Simulation summary

Within r2SCAN meta-GGA, Al$_2$Na$_2$Po$_3$Te in Fmm2, no. 42 is found to have an average nearest-neighbor distance around Te (CN = 2) of 2.655 angstrom.